According to r2SCAN+rVV10//rev-vdW-DF2, Al(C2H5)2Cp adsorbed on Al/Cu-terminated η2-CuAl(001) (axes b < c < a) (remark: the same calculation in rev-vdW-DF2 missed its lab check; an adsorbate's ring lies on the surface, and has nearly left its metal) has a formation energy (against Al(C2H5)2Cp(g)) of -1.68 eV and an E_form (ref. Al(s), CH4(g), H2(g)) of 7.99 eV.